First-principles data

Cu5SnAs in P4/mmm was studied in r²SCAN, where its CIELAB lightness L* equals 74, its a* (CIELAB colour) equals -3, its b* (CIELAB color) equals 4 and its chroma in the CIE L*a*b* colour space equals 5.
rhombohedral ScYSeS in R3m, No. 160 was studied in r²SCAN, where its occupied S 3p band center relative to the Fermi level equals -5.77 eV.
monoclinic titanium pyrophosphate in C2/c, No. 15 was studied in r²SCAN, where its electron effective mass mn* (density of states) equals 5.0 m0, its effective density of states for electrons at T = 300 K equals 2.8e+20 per cm³, its energy separation between the two lowest conduction bands equals 0.03 eV, its valence-band hole effective mass equals 5.8 m0, its mh* (DOS) equals 7.6 m0 and its effective density of states for holes at T = 300 K equals 5.3e+20 per cm³.
NaMoO2(AsO4) in Pca21 was studied in r²SCAN, where its energy separation between the two highest valence bands equals 0.00 eV.
tetragonal GaPd3Ca2Ge4 in P-4m2, No. 115 was studied in r²SCAN, where its calcium 3d density of states at the Fermi energy per eV per calcium atom equals 0.29, its palladium 4d density of states at the Fermi energy per eV per palladium atom equals 0.28, its gallium 4s density of states at the Fermi energy per eV per gallium atom equals 0.030, its gallium 4p density of states at the Fermi energy per eV per gallium atom equals 0.16, its germanium 4s density of states at the Fermi energy per eV per germanium atom equals 0.068 and its germanium 4p density of states at the Fermi energy per eV per germanium atom equals 0.48.
tetragonal MnK3BrF6 in P4/mbm, No. 127 was studied in r2SCAN+U, where its opposite-spin valence band edge below the VBM equals 0.00 eV and its energy separation between the spin-up and spin-down conduction band minima equals 0.76 eV.
orthorhombic Pt5IrNi2 in Pbam, No. 55 was studied in r²SCAN, where its modulus of the Ni atomic spin moment with SO coupling equals 1.00 Bohr magnetons.
RbAg3S2 in C2/m was studied in r²SCAN, where its average volume of rubidium atoms by Bader partitioning equals 27.9 Å³, its average volume of silver atoms by Bader partitioning equals 19.3 Å³ and its average volume of sulfur atoms by Bader partitioning equals 26.7 Å³.
Osmium-189 Mössbauer spectra of trigonal OsNiRaO6 in P312, No. 149 was studied in r²SCAN, where its isomer shift δ at the Os site referred to the iridium-189 source equals -2.50 mm/s.
tetragonal IrRh12Mn3 in P4/mmm, No. 123 was studied in r²SCAN, where its total magnetic moment per atom equals 0.00 μ_B/atom.
cubic Cu23Lu6 in Fm-3m, No. 225 was studied in r²SCAN, where its ωp equals 3.95 eV, its root mean square (RMS) electron velocity on the Fermi surface equals 3.97 ×10⁵ m/s and its ρ0 × λ equals 13.6 ×10⁻¹⁶ Ω m².
orthorhombic Li4GeSe4 in Cmcm, No. 63 was studied in r²SCAN, where its mh* along c equals 1.1 m0, its hole effective mass along b equals 1.3 m0 and its a-axis hole mass mh,a equals 1.4 m0.